r²SCAN+D3(BJ) predicts that the barium calcium oxide BaCaO4 (space group #12) has a highest zone-centre vibration of the computed cell of 945.1 cm⁻¹.
DFT-r2SCAN gives MgCd2Sn (space group P4/mmm) (on the lattice of MgAg2Sn) a resistivity at 300 K of 5 μΩ cm.
DFT-r2SCAN gives the cesium rubidium copper antimonide Cs3Rb2CuSb2 (space group #166) a lattice constant a of 6.352 Å, a lattice constant c of 29.02 Å, a density of 4.307 g/cm³ and a mean distance to the nearest neighbour of 3.301 Å.
DFT-PBEsol gives Cd5Cu (space group P4/mmm) (remark: without LO-TO splitting) a highest zone-center phonon frequency of 158 cm⁻¹.
PET-MAD-S 1.6+D3(BJ) (machine-learned potential) predicts that ZnMgSi2Sb3P (space group #1) (uniaxially strained by +1.6% along [001]) (remark: without LO-TO splitting) has a highest zone-center phonon frequency of 424 cm⁻¹.
DFT-HSE06 predicts that FeOsRhGe (space group F-43m) has a calculated band gap of 0.0 eV.
DFT (LDA) predicts that Hf2WAu (space group P4/mmm) (remark: without LO-TO splitting) has a highest zone-center phonon frequency of 170 cm⁻¹.
SevenNet-l3i5 (machine-learned potential) predicts that the rubidium niobium selenide RbNbSe3 (space group #36) ((001) plane strained biaxially by -1%) has a volume of 30 Å³ per atom.